Relaxed structures from a DFT study of interstitial O near the interface of Al2SiO5 on GaN(0001)

They can include metastable forms and reference structures, such as a clean host or a free molecule. Learned potentials proposed many of the starting structures, and made any amorphous part.

A periodic cell (Al60Ga150H8N150O153Si30, charge -1, net moment 1 μB), relaxed in HSE06:
551
Lattice="11.037 11.47 0 -11.92 11.47 0 0.5053 -0.5656 23.5528" pbc="T T T"
N -0.301 4.757 0
N 0.988 10.116 0.049
N -8.335 12.391 0.039
N 3.136 12.386 0.048
N 0.46 1.675 0.07
N 2.692 3.937 0.133
N -3.413 5.554 0.095
N -1.189 7.827 0.054
N -4.269 8.62 0.092
N 7.231 8.604 0.059
N -10.494 10.144 0.058
N -2.102 10.861 0.082
N 9.373 10.872 0.093
N 0.021 13.132 0.079
N 2.253 15.429 0.103
N -3.831 17.014 0.087
N -1.64 19.318 0.081
Ga -3.458 12.183 0.488
Ga 8.005 12.189 0.509
Ga -6.543 12.981 0.498
Ga 4.931 12.959 0.493
Ga -4.349 15.197 0.547
Ga 7.124 15.205 0.549
Ga 3.186 19.006 0.547
Ga -1.613 6.031 0.63
Ga -4.791 6.829 0.637
N 1.959 6.969 0.616
Ga -5.648 9.845 0.586
Ga 5.845 9.845 0.567
Ga 2.78 10.549 0.614
Ga -8.671 10.558 0.609
Ga -7.422 15.999 0.598
Ga 4.063 15.984 0.588
Ga 0.978 16.764 0.641
Ga -2.039 17.472 0.624
Ga -5.202 18.285 0.637
Ga -0.812 3.011 0.652
Ga 3.75 7.547 0.681
Ga 0.592 8.305 0.672
Ga -2.528 9.056 0.708
Ga -11.822 11.391 0.723
Ga -0.324 11.359 0.706
Ga -9.679 13.644 0.704
Ga 1.793 13.655 0.699
Ga -1.237 14.465 0.651
Ga 0.141 19.805 0.669
Ga -2.989 20.553 0.732
Ga 1.4 5.185 0.777
N -3.887 3.738 2.522
N -7.868 7.561 2.545
N -5.646 9.886 2.549
N 5.85 9.885 2.537
N -3.454 12.156 2.479
N 8.023 12.155 2.491
N -6.528 12.92 2.483
N 4.95 12.913 2.482
N -4.323 15.207 2.519
N -0.802 2.973 2.604
N -1.661 6.038 2.598
N -4.765 6.808 2.596
N -2.541 9.095 2.639
N -8.727 10.615 2.569
N 2.752 10.614 2.58
N -11.831 11.38 2.643
N -0.35 11.382 2.637
N -9.628 13.646 2.633
N 1.847 13.663 2.625
N -1.235 14.451 2.599
N -7.411 15.97 2.576
N 4.065 15.967 2.561
N 0.985 16.765 2.592
N -2.089 17.508 2.58
N -5.183 18.273 2.597
N 0.117 19.804 2.601
N -2.975 20.569 2.649
N 1.41 5.227 2.721
N 3.685 7.575 2.664
N 0.53 8.353 2.667
Ga 2.762 3.969 3.247
Ga -3.44 5.526 3.188
Ga -6.538 6.287 3.176
Ga 4.974 6.274 3.228
Ga 1.88 7.062 3.212
Ga -4.326 8.596 3.201
Ga 7.153 8.592 3.211
Ga -7.406 9.338 3.187
Ga 4.089 9.363 3.225
Ga -10.482 10.118 3.243
Ga -2.129 10.89 3.215
Ga 9.345 10.898 3.23
Ga -5.206 11.661 3.171
Ga 6.269 11.659 3.175
Ga -8.275 12.388 3.206
Ga 3.197 12.393 3.2
Ga 0.08 13.165 3.247
Ga -3.012 13.931 3.172
Ga 8.459 13.935 3.178
Ga -6.086 14.698 3.168
Ga 5.387 14.696 3.163
Ga 2.307 15.464 3.198
Ga -0.776 16.233 3.218
Ga -3.866 16.989 3.188
Ga 1.439 18.532 3.239
Ga -1.648 19.286 3.237
Ga 0.522 1.702 3.258
Ga -0.367 4.754 3.264
Ga -1.214 7.821 3.257
Ga 0.99 10.115 3.259
N -2.56 2.46 5.138
N -6.537 6.289 5.138
N -5.2 11.652 5.136
N 6.277 11.652 5.139
N -2.996 13.931 5.132
N -6.082 14.695 5.131
N 5.389 14.698 5.126
N -3.867 16.991 5.148
N 0.535 1.693 5.207
N 2.756 3.972 5.197
N -0.353 4.751 5.203
N -3.44 5.521 5.15
N 4.962 6.276 5.176
N 1.871 7.059 5.189
N -1.224 7.825 5.207
N -4.327 8.594 5.161
N 7.156 8.593 5.166
N -7.411 9.348 5.152
N 4.076 9.364 5.181
N -10.493 10.121 5.191
N 0.988 10.13 5.21
N -2.117 10.889 5.169
N 9.362 10.89 5.177
N -8.287 12.395 5.166
N 3.189 12.404 5.162
N 0.094 13.166 5.198
N 2.301 15.459 5.159
N -0.775 16.228 5.165
N 1.425 18.532 5.185
N -1.653 19.298 5.184
Ga 0.092 -0.091 5.833
Ga 2.31 2.197 5.825
Ga -0.799 2.969 5.802
Ga -3.886 3.735 5.767
Ga 4.519 4.499 5.796
Ga 1.431 5.27 5.788
Ga -1.674 6.036 5.792
Ga -4.775 6.801 5.766
Ga 6.719 6.798 5.782
Ga -7.837 7.566 5.799
Ga 3.642 7.565 5.792
Ga 0.556 8.339 5.819
Ga -2.56 9.102 5.798
Ga 8.924 9.099 5.796
Ga -5.651 9.866 5.787
Ga 5.834 9.869 5.803
Ga -8.724 10.615 5.824
Ga 2.752 10.626 5.832
Ga -0.352 11.381 5.831
Ga -3.437 12.157 5.791
Ga 8.037 12.159 5.796
Ga -6.526 12.922 5.782
Ga 4.948 12.925 5.779
Ga 1.866 13.679 5.808
Ga -1.234 14.445 5.785
Ga -4.319 15.203 5.767
Ga 4.068 15.978 5.77
Ga 0.991 16.74 5.794
Ga -2.099 17.505 5.778
Ga 0.113 19.812 5.828
N -0.787 2.969 7.75
N -3.882 3.731 7.723
N 4.507 4.505 7.744
N 1.433 5.269 7.742
N -1.656 6.036 7.732
N -4.779 6.798 7.719
N 6.712 6.798 7.73
N -7.836 7.564 7.745
N 3.648 7.563 7.742
N -5.657 9.87 7.744
N -3.425 12.158 7.744
N 8.051 12.157 7.747
N -6.538 12.93 7.73
N 4.939 12.932 7.728
N -1.226 14.448 7.737
N -4.318 15.202 7.722
N 4.06 15.982 7.725
N 0.993 16.746 7.742
N -2.088 17.509 7.722
N 0.085 -0.099 7.799
N 2.303 2.196 7.792
N 0.564 8.358 7.78
N -2.556 9.098 7.753
N 8.93 9.094 7.751
N 5.83 9.87 7.754
N -8.733 10.614 7.789
N 2.747 10.619 7.795
N -0.36 11.378 7.798
N 1.861 13.676 7.78
N 0.125 19.828 7.782
Ga -0.33 4.757 8.35
Ga -3.435 5.533 8.307
Ga -5.203 11.664 8.344
Ga 6.271 11.668 8.348
Ga -3.866 17.001 8.309
Ga 0.521 1.692 8.397
Ga -2.549 2.472 8.376
Ga 2.749 4.001 8.386
Ga -6.537 6.281 8.398
Ga 4.946 6.282 8.396
Ga 1.888 7.056 8.371
Ga -1.21 7.825 8.353
Ga -4.329 8.58 8.358
Ga 7.157 8.581 8.365
Ga -7.411 9.328 8.427
Ga 4.069 9.326 8.421
Ga -2.133 10.869 8.425
Ga 9.345 10.868 8.423
Ga -8.278 12.39 8.411
Ga 3.197 12.396 8.408
Ga 0.079 13.168 8.389
Ga -2.984 13.943 8.372
Ga -6.093 14.713 8.366
Ga 5.377 14.718 8.36
Ga 2.31 15.476 8.387
Ga -0.768 16.229 8.353
Ga 1.446 18.528 8.387
Ga -1.647 19.295 8.361
Ga -10.49 10.137 8.471
Ga 0.986 10.139 8.462
N -3.412 5.545 10.233
N -3.843 17.014 10.233
N -2.533 2.489 10.335
N -0.316 4.751 10.301
N 1.895 7.05 10.302
N -1.177 7.81 10.29
N -4.342 8.567 10.298
N 7.143 8.568 10.302
N -5.206 11.695 10.268
N 6.264 11.698 10.271
N -2.97 13.961 10.334
N -6.099 14.731 10.31
N 5.369 14.736 10.307
N -0.752 16.226 10.303
N 1.452 18.526 10.319
N -1.613 19.283 10.297
N 0.504 1.689 10.36
N 2.738 4.001 10.355
N -6.542 6.259 10.358
N 4.943 6.256 10.354
N -7.412 9.3 10.382
N 4.07 9.297 10.373
N -2.17 10.857 10.407
N 9.305 10.859 10.401
N -8.276 12.387 10.379
N 3.195 12.39 10.375
N 0.061 13.165 10.354
N 2.298 15.478 10.356
N -10.502 10.172 10.486
N 0.976 10.175 10.475
Ga -3.884 3.792 10.849
Ga -1.652 6.037 10.839
Ga -2.088 17.51 10.846
Ga 2.289 2.203 10.882
Ga 1.429 5.3 10.936
Ga -4.763 6.777 10.886
Ga 6.72 6.776 10.883
Ga 0.579 8.322 10.91
Ga -5.635 9.883 10.895
Ga 5.841 9.882 10.894
Ga -6.511 12.934 10.938
Ga 4.957 12.939 10.937
Ga 1.845 13.678 10.877
Ga -4.318 15.263 10.855
Ga 0.139 19.794 10.942
Ga -0.78 3.003 10.969
Ga 4.5 4.503 11.023
Ga -2.572 9.014 10.994
Ga 8.909 9.019 10.999
Ga -0.433 11.41 11.043
Ga 11.039 11.405 11.042
Ga -3.479 12.185 10.961
Ga 7.992 12.184 10.962
Ga -1.219 14.479 10.97
Ga 4.056 15.977 11.039
Ga 0.99 16.772 10.954
Ga -7.844 7.522 11.106
Ga 3.634 7.519 11.091
Ga -8.665 10.597 11.11
Ga 2.813 10.593 11.096
H -2.474 8.632 12.475
H -2.882 20.135 12.484
O -5.478 10.34 12.607
O 6.025 10.332 12.604
O 2.241 2.077 12.745
O -3.911 3.829 12.695
O -1.693 5.659 12.683
O -4.634 6.41 12.674
O 0.953 8.181 12.709
O 1.789 13.584 12.737
O -4.343 15.304 12.704
O -2.121 17.149 12.691
O -5.057 17.887 12.668
O 1.176 5.449 12.833
O -3.569 12.564 12.829
O 7.898 12.559 12.829
O -6.453 13.284 12.799
O 5.007 13.299 12.795
O 0.517 19.664 12.751
O -0.402 0.374 12.891
O -0.37 3.151 12.874
O 4.175 4.146 12.889
O 3.561 7.07 12.865
O -8.181 10.503 12.881
O 3.324 10.473 12.856
O -0.831 11.862 12.896
O -0.816 14.64 12.872
O 3.719 15.643 12.913
O 0.744 16.932 12.854
O 3.116 18.557 12.884
Al -4.8 13.738 13.417
Al 6.664 13.736 13.412
Al 0.615 1.767 13.503
Al -0.342 4.828 13.463
Al -3.289 5.431 13.492
Al 0.176 13.265 13.505
Al -0.778 16.311 13.482
Al -3.716 16.906 13.501
Al -8.045 13.706 13.59
Al 3.417 13.724 13.598
Al 2.155 6.635 13.759
Al 1.713 18.126 13.788
Al -2.409 11.669 13.883
Al 9.058 11.662 13.882
O -3.329 10.105 13.981
O 8.152 10.093 14.003
Si 0.558 8.815 14.137
Si -5.012 10.081 14.086
Si 6.467 10.077 14.091
Si 0.12 20.296 14.183
Al -5.107 7.049 14.28
Al 6.372 7.048 14.271
Si 2.879 10.808 14.349
Si 4.299 4.759 14.411
O -0.976 8.9 14.433
O -10.128 10.205 14.444
O 1.357 10.186 14.392
Si -8.602 10.817 14.385
Si 3.841 16.244 14.444
O -1.414 20.361 14.477
O -3.334 7.054 14.601
O -5.518 8.653 14.618
O 5.96 8.65 14.621
O 2.99 12.377 14.624
O -3.777 18.511 14.607
O -8.45 12.388 14.677
O 5.573 5.601 14.807
Al 8.847 8.639 14.845
Al -2.629 8.652 14.829
O 5.121 17.083 14.834
O -2.764 4.499 14.882
O -3.136 15.964 14.872
O 2.953 5.477 15.036
O 1.15 7.526 15.018
O -4.784 13.876 15.089
O 6.658 13.884 15.081
O -7.794 14.721 15.113
O 3.648 14.733 15.13
O 2.517 16.992 15.098
O 0.723 19.015 15.074
O 0.783 1.67 15.168
O -0.316 5.243 15.229
O -5.422 11.181 15.16
O 6.057 11.191 15.15
O 0.336 13.227 15.178
O -0.704 16.728 15.253
O -2.194 12.234 15.464
O 9.259 12.233 15.458
O -7.909 10.284 15.83
O 3.576 10.304 15.802
Si -1.733 4.752 16.018
Si -2.126 16.24 16.023
Al 0.09 6.745 16.375
O 8.627 9.234 16.413
O -2.85 9.289 16.385
Al -0.329 18.239 16.435
Al 1.088 0.84 16.583
Al -6.278 11.076 16.649
Al 5.197 11.111 16.639
Al 0.638 12.33 16.557
Si -5.223 13.904 16.583
Si 6.232 13.916 16.578
Al -8.236 13.815 16.694
O -1.391 3.35 16.81
O 0.792 10.612 16.8
O -6.577 12.965 16.829
O 4.865 13.001 16.825
Al 3.199 13.895 16.75
O 1.72 3.491 16.908
Al 2.759 4.973 16.886
O -10.684 10.589 16.88
O -1.794 14.866 16.858
O -2.186 17.6 16.945
O -1.77 6.097 16.959
Al -2.414 12.803 17.026
Al 9.042 12.838 17.008
O 1.343 14.995 16.969
Al 2.35 16.529 16.968
O -5.348 15.346 17.231
O 6.164 15.361 17.232
O 1.507 6.184 17.261
O -0.292 8.169 17.308
Al 2.679 10.673 17.342
O -9.204 12.448 17.304
O 2.26 12.477 17.292
Al -8.803 10.637 17.383
O 1.036 17.666 17.417
O -0.737 19.639 17.399
O 3.981 6.583 17.525
O -4.122 13.092 17.544
O 7.322 13.072 17.523
Al 0.204 3.233 17.67
O 3.972 3.835 17.717
O 6.769 6.743 17.723
Al -0.196 14.722 17.698
O 3.576 15.373 17.748
O 3.46 18.088 17.7
O -4.754 6.769 17.762
Si -3.309 9.7 17.819
Si 8.158 9.707 17.827
O -4.923 10.136 17.774
O 6.55 10.143 17.756
O -0.169 1.385 17.863
Si 0.427 9.438 17.877
O -0.605 12.869 17.867
Si -0.027 20.91 17.974
O 2.063 9.065 18.058
Al 2.509 7.349 18.187
O -9.435 9.062 18.196
O -7.247 10.795 18.2
O 4.228 10.814 18.181
O -2.534 11.191 18.238
O 8.938 11.189 18.223
Al -3.448 18.211 18.227
Al -3.029 6.71 18.256
Si 5.349 6.874 18.449
Si -6.149 6.9 18.536
Al 1.983 18.801 18.458
Al -6.412 15.533 18.592
Al 5.126 15.562 18.608
O -2.995 8.436 18.778
O 8.463 8.451 18.814
O -0.185 4.063 19.121
O -0.169 10.22 19.115
O 4.975 8.283 19.157
Al 5.431 10.024 19.188
Al -6.027 10.063 19.223
Al 10.312 11.633 19.248
O -0.577 15.562 19.166
O -0.655 21.688 19.203
O -2.66 5.278 19.281
O -6.5 8.31 19.27
Al -1.136 11.608 19.253
O -3.037 16.795 19.267
O -2.318 2.521 19.429
Al -4.38 13.218 19.409
Al 7.096 13.202 19.392
O 5.337 5.586 19.514
O -2.751 14.028 19.459
O -5.735 14.293 19.65
O 5.749 14.287 19.647
O 4.93 17.062 19.565
Si -1.707 4.073 19.684
O 2.146 6.83 19.729
Si -2.13 15.561 19.663
O -4.853 11.575 19.986
O 6.679 11.551 19.975
O 1.623 18.424 20.054
O -0.781 0.892 20.906
O -1.229 12.374 20.892
O 5.385 9.989 21.048
O -6.162 10.037 21.084
O -0.12 5.915 21.172
Si 2.448 6.46 21.214
O 2.954 9.171 21.214
O 1.416 2.628 21.339
O -1.371 3.727 21.3
O 6.34 7.515 21.346
O -3.488 9.867 21.349
O -10.174 11.116 21.331
O -4.257 13.49 21.345
O 0.979 14.021 21.336
O -1.776 15.287 21.293
O 1.879 16.188 21.33
O -2.528 18.767 21.324
O 2.241 4.85 21.437
O -2.151 7.376 21.378
O -5.166 7.516 21.386
O 0.042 8.772 21.368
O -8.57 9.041 21.382
O 8.059 9.844 21.362
O 1.261 11.04 21.363
O 7.212 13.454 21.35
O 4.162 14.077 21.426
O -7.333 14.296 21.411
Al -2.053 2.1 21.546
Al -5.832 5.884 21.53
Al 5.662 5.901 21.511
O 4.035 6.708 21.524
Si -4.76 10.815 21.49
Si 6.768 10.785 21.465
Al -2.475 13.616 21.53
Si 5.789 14.404 21.521
Si -5.68 14.47 21.507
O -5.19 16.002 21.485
O 6.22 15.952 21.515
O -0.131 17.506 21.502
Si 1.949 17.821 21.508
O 3.585 18.152 21.522
O -0.218 20.128 21.473
Al 0.401 4.304 21.617
Al -6.888 8.442 21.558
Al 4.557 8.48 21.588
Al 0.031 15.692 21.598
Al 7.923 8.129 21.709
Al 0.846 1.032 21.76
Al 3.007 3.315 21.841
Si -0.598 7.311 21.802
Al -3.591 8.165 21.753
Si 1.486 9.474 21.796
Si -9.97 9.605 21.836
Al 0.398 12.428 21.773
Al 2.605 14.665 21.811
Si -1.044 18.79 21.88
O 1.641 7.288 22.301
H -2.926 5.02 22.629
H -1.56 10.193 22.619
H 9.88 10.232 22.628
H -7.898 11.815 22.575
H 3.567 11.8 22.584
H -3.373 16.466 22.622
N 6.73 11.121 23.246
N -4.761 11.141 23.262
N -2.026 1.918 23.445
N -2.456 13.398 23.429
N -5.615 14.18 23.413
N 5.866 14.157 23.428
N 1.865 17.992 23.389
N 5.503 5.721 23.543
N -6.864 8.745 23.517
N 4.614 8.743 23.526
N -0.227 15.637 23.532
N -6.016 5.718 23.55
